Calculated properties

compound  system  functional  net atomic charge of platinum from intrinsic atomic orbitals [e]  IAO partial charge summed over the glycinate ligand [e]  intrinsic atomic orbital (IAO) charge of the hydroxo ligand [e]  aqua ligand charge (IAO) [e]  IAO charge on the most positive H [e]
[Pt(C₂H₄NO₂)(OH)(H₂O)] dissolved in water  square planar, singlet, ligand bound by 1 amine N and 1 carboxyl O; ligand, in any protonation state: glycinate  ωB97M-V/SMD//B3LYP-D4 with no outer waters  0.82  -0.40  -0.61  0.19  0.447